Simulation summary

Compound  Case  Method  Remark  200 °C forward rate constant, log10(k/s⁻¹)  300 °C forward rate constant, log10(k/s⁻¹)  400 °C forward rate constant, log10(k/s⁻¹)  log₁₀ of the reaction probability per gas-surface collision at 300 °C, without blocking by the layer
the reaction Rh(acac)(cod)* → Rh(acac)* + cod* on Rh(211) precovered with 5.6 CH3 per nm²  1.78 nm² cell, acac: acetylacetonate, cod: 1,5-cyclooctadiene  harmonic transition-state theory on r2SCAN+rVV10//rev-vdW-DF2  the same calculation in rev-vdW-DF2 missed its lab check on clean surfaces' barriers; the layer rearranges into a higher form than its reference, and a lower one may exist; a lower path may have been missed; DFT didn't follow the whole path; the slab's lower magnetic state isn't used; may be too fast, as any rise to the separated fragments isn't counted  -20.1  -14.4  -10.4  -19.8